DFT results

At the MACE-MPA-0+D3(BJ) (machine-learned potential) level, half-Heusler LuNiBi (F-43m) (-0.5% biaxial strain in the (001) plane) shows an energy relative to the unstrained cell of 0.662 meV/atom and a mean in-plane stress, positive in tension of -1.038 GPa.
According to SevenNet-l3i5 (machine-learned potential), trigonal Mg1 Se2 Zn1 (P3m1) (uniaxial strain ε = +2.25% along [0001]) has an energy relative to the unstrained cell of 2.824 meV/atom and a uniaxial stress, positive in tension of 1.612 GPa.
At the PET-OMat-S (machine-learned potential) level, LiZnP (F-43m) (+1% uniaxial strain along [001]) shows an energy relative to the unstrained cell of 0.613 meV/atom and a uniaxial stress, positive in tension of 1.241 GPa.
According to PET-OMAD-S (machine-learned potential), an isolated sheet of germanium monoselenide (uniaxial strain of -0.8% in the sheet plane, transverse to the shortest primitive vector) has an energy relative to the unstrained cell of 0.347 meV/atom and a uniaxial stress, positive in tension of -0.259 N/m.
According to PET-OMAD-S (machine-learned potential), VTa2NbC4 (Pmm2) (-1.5% uniaxial strain along [100]) has an energy relative to the unstrained cell of 2.814 meV/atom and a uniaxial stress, positive in tension of -5.816 GPa.
According to r2SCAN, tetragonal Ag1 La1 Sb2 (P4/nmm) (biaxially strained by -1.2% in the (100) plane) has an energy relative to the unstrained cell of 2.921 meV/atom and a mean in-plane stress, positive in tension of -1.437 GPa.
According to PW91, Ga2AlPAs2 (P3m1) (-2.4% uniaxial strain along [0001]) has an energy relative to the unstrained cell of 5.462 meV/atom and a uniaxial stress, positive in tension of -3.207 GPa.
At the PET-MAD-S 1.6 (machine-learned potential) level, trigonal Co2 Mo2 Ni1 Si4 (P3m1) (biaxially strained by -1.5% in the (0001) plane) shows an energy relative to the unstrained cell of 7.161 meV/atom and a mean in-plane stress, positive in tension of -5.676 GPa.
According to r2SCAN, trigonal Mg5 O6 Zn1 (P31m) (biaxially strained by +2% in the (10-10) plane) has an energy relative to the unstrained cell of 5.203 meV/atom and a mean in-plane stress, positive in tension of 3.792 GPa.
According to MACE-MPA-0 (machine-learned potential), monoclinic Mo1 S3 Ti1 (P21/m) ((001) biaxial strain, ε_∥ = -2.25%, ε_⊥ = 0) has an energy relative to the unstrained cell of 12.68 meV/atom and a mean in-plane stress, positive in tension of -5.637 GPa.
At the r2SCAN level, orthorhombic Al1 As1 Bi1 Ga1 (Pmm2) (uniaxial strain ε = -1% along [001]) shows an energy relative to the unstrained cell of 0.544 meV/atom and a uniaxial stress, positive in tension of -0.611 GPa.
At the MACE-MPA-0 (machine-learned potential) level, L12 Pt3Ga (Pm-3m) (uniaxial strain ε = +1.5% along [001]) shows an energy relative to the unstrained cell of 1.255 meV/atom and a uniaxial stress, positive in tension of 1.774 GPa.